* alpha-ThSi2-type lanthanum disilicide: GAM (remark: doubtful: it relaxed to a cell whose proportions differ from the given one's by over 8%) lowest optical phonon at the zone centre (negative if imaginary) 117.6 cm⁻¹